{"compound": "low-density amorphous InGaZnO₄ (4.75 g/cm³)", "system": "O atom (neighbours Ga at 1.92 Å (which has 3 O), Zn at 2.03 Å (4 O), In at 2.23 Å (5 O), In at 2.33 Å (5 O); 2.68 Å from the defect) at interstitial H (charge -1; as H on metal; nearest metals Ga at 1.6 Å, In at 2.2 Å, Zn at 3.5 Å, Zn at 3.8 Å and In at 4.0 Å)", "method": "HSE06 on r²SCAN geometries", "remark": "such values missed their lab check; a learned potential made the glass; usually not the lowest form at this charge", "electric quadrupole coupling constant C_Q of the O-17 nucleus [MHz]": -3.33, "η_Q": 0.62}
{"compound": "amorphous In-Ga-Zn oxide (In:Ga:Zn = 1:3:2)", "system": "O atom (bonded to 2 Ga and 1 Zn at 1.80 to 2.10 Å), defect-free, quenched sample 4", "method": "r²SCAN with semicore states", "remark": "such values missed their lab check; a learned potential made the glass", "electric quadrupole coupling constant C_Q of the O-17 nucleus [MHz]": 5.59}
{"compound": "amorphous Ga2O3", "system": "O atom (bonded to 3 Ga at 1.85 to 1.95 Å), defect-free, quenched sample 4", "method": "r²SCAN", "remark": "such values missed their lab check; a learned potential made the glass", "electric quadrupole coupling constant C_Q of the O-17 nucleus [MHz]": 4.72, "η_Q": 0.60}
{"compound": "amorphous phase of In-Ga-Zn-O with 3:1:2 cation stoichiometry", "system": "O atom (bonded to 3 In and 1 Zn; 3.12 Å from the defect) at interstitial H (charge -1; as a hydroxyl; nearest metals Zn at 2.3 Å, Ga at 2.4 Å, Zn at 2.7 Å, In at 2.8 Å and Ga at 2.8 Å)", "method": "LAK on r²SCAN geometries", "remark": "such values missed their lab check; a learned potential made the glass; it may ionize in a larger cell; metals trap two of the electrons, and in HSE06 such forms are almost never as stable as charge +1; includes a lasting rearrangement of the glass", "electric quadrupole coupling constant C_Q of the O-17 nucleus [MHz]": 2.04}
{"compound": "amorphous phase of In-Ga-Zn-O with 2:1:1 cation stoichiometry", "system": "O atom (bonded to 1 In, 1 Ga and 2 Zn at 1.91 to 2.13 Å), defect-free, quenched sample 5", "method": "r²SCAN", "remark": "such values missed their lab check; a learned potential made the glass; the sign means little, as η is near 1", "electric quadrupole coupling constant C_Q of the O-17 nucleus [MHz]": 2.58, "η_Q": 0.99}
{"compound": "amorphous In-Zn-O with In:Zn = 1:3", "system": "O atom (bonded to 1 In and 3 Zn at 1.95 to 2.09 Å), defect-free, quenched sample 3", "method": "LAK on r²SCAN geometries", "remark": "such values missed their lab check; a learned potential made the glass", "electric quadrupole coupling constant C_Q of the O-17 nucleus [MHz]": 1.73}
{"compound": "amorphous phase of In-Ga-Zn-O with 10:1:1 cation stoichiometry", "system": "O atom (bonded to 3 In and 1 Zn; 3.51 Å from the defect) at interstitial H (charge -1; as H on metal; nearest metals In at 1.7 Å, In at 2.2 Å, Zn at 2.3 Å, Zn at 3.4 Å and In at 3.5 Å)", "method": "r²SCAN", "remark": "such values missed their lab check; a learned potential made the glass; usually not the lowest form at this charge; includes a lasting rearrangement of the glass", "electric quadrupole coupling constant C_Q of the O-17 nucleus [MHz]": 2.79, "η_Q": 0.53}
{"compound": "amorphous phase of In-Ga-Zn-O with 4:2:3 cation stoichiometry", "system": "O atom (bonded to 3 In and 1 Ga; 3.47 Å from the defect) at an O vacancy (charge +2; the missing O was bonded to 2 In and 2 Zn; nearest metals Zn at 2.3 Å, In at 2.5 Å, Zn at 2.6 Å, In at 3.1 Å and In at 3.3 Å)", "method": "r²SCAN", "remark": "such values missed their lab check; a learned potential made the glass", "electric quadrupole coupling constant C_Q of the O-17 nucleus [MHz]": -3.16, "η_Q": 0.40}
{"compound": "amorphous In-Ga-O with In:Ga = 1:1", "system": "O atom (bonded to 4 In; to 3 In without the defect; 2.98 Å from the defect) at an O vacancy holding one H (charge +1; as H on metal; the missing O was bonded to 1 In and 2 Ga; nearest metals Ga at 1.7 Å, In at 2.2 Å, Ga at 2.8 Å, In at 3.4 Å and Ga at 3.6 Å)", "method": "LAK on r²SCAN geometries", "remark": "such values missed their lab check; a learned potential made the glass; includes a lasting rearrangement of the glass", "electric quadrupole coupling constant C_Q of the O-17 nucleus [MHz]": -3.28}
{"compound": "amorphous In2O3", "system": "O atom (bonded to 3 In; 2.59 Å from the defect) at interstitial H (charge -1; as H on metal; nearest metals In at 1.8 Å, In at 2.0 Å, In at 2.8 Å, In at 3.2 Å and In at 3.3 Å)", "method": "LAK on r²SCAN geometries", "remark": "such values missed their lab check; a learned potential made the glass; usually not the lowest form at this charge", "electric quadrupole coupling constant C_Q of the O-17 nucleus [MHz]": 5.22}
{"compound": "amorphous phase of In-Ga-Zn-O with 2:3:1 cation stoichiometry", "system": "O atom (bonded to 3 In and 1 Ga; 3.17 Å from the defect) at interstitial H (charge +1; as a hydroxyl; nearest metals Ga at 2.4 Å, Zn at 2.8 Å, In at 2.8 Å, In at 3.4 Å and In at 3.5 Å)", "method": "LAK on r²SCAN geometries", "remark": "such values missed their lab check; a learned potential made the glass", "electric quadrupole coupling constant C_Q of the O-17 nucleus [MHz]": -2.49}
{"compound": "amorphous In-Ga-O with In:Ga = 3:1", "system": "O atom (bonded to 4 In at 2.09 to 2.24 Å), defect-free, quenched sample 2", "method": "r²SCAN with semicore states", "remark": "such values missed their lab check; a learned potential made the glass", "electric quadrupole coupling constant C_Q of the O-17 nucleus [MHz]": 2.92}